First-principles data

Formula, Case, Method, Remark, Electrostatic potential step at s = 0.3 Å (vacuum above minus below) [V], Electrostatic potential step at s = 0.6 Å (vacuum above minus below) [V], Electrostatic potential step at s = 0.89 Å (vacuum above minus below) [V], Electrostatic potential step at s = 1.18 Å (vacuum above minus below) [V], Electrostatic potential step at s = 1.46 Å (vacuum above minus below) [V], Electrostatic potential step at s = 1.73 Å (vacuum above minus below) [V]
monolayer Ga2S3 in the α-In2Se3 structure, "uniform polarization reversal at fixed lattice, starting with the fourfold metal below and sixfold above, s is the path length over all atoms", r²SCAN+rVV10, not checked against measurements, -1.59, -1.43, -1.22, -0.92, -0.59, -0.27